First-principles data

the asymmetric 96° (1 1 -3)/(-1 2 0) boundary in a C54-type TiSi2 bicrystal (lattice parameters ordered a < b < c) was studied in PBEsol + Landauer transport (remark: the same calculation in r2SCAN missed its lab check on pure metals' clean boundaries; a lower structure may exist), where its specific resistance equals 2.32 fΩ m², its mean electron reflection probability (incident from the (1 1 -3) grain) equals 57.5 %, its mean electron reflection probability (incident from the (-1 2 0) grain) equals 60.3 % and its Landauer conductance per area equals 0.2534 ×10¹⁵ S/m².